Computed values

* Al3Pd2 [#164], self-supporting film (orientation (11-20), thickness 0.21 nm), 1-atomic-layer slab: PBEsol + non-self-consistent spin-orbit coupling on rescaled r2SCAN geometries density of states at the Fermi level 0.643 states/(eV atom)
* RuAl [Pm-3m], randomly placed Nb atoms on Al sites, 6.1 per 100 lattice sites, or 12% of the Al sites: PBEsol density of states at the Fermi level 0.74 states/(eV atom)
* Ta (tantalum) [#229], random distribution of Hf on the Ta sublattice, concentration of 12.0 per 100 host sites: PBEsol density of states at the Fermi level 1.3 states/(eV atom)
* Al3Ti (titanium trialuminide) [#139], self-supporting film (orientation (112), thickness 1.83 nm), D0₂₂ structure, 8 atomic layers: PBEsol on rescaled r2SCAN geometries (remark: functionals differ widely on its moments) density of states at the Fermi level 0.518 states/(eV atom)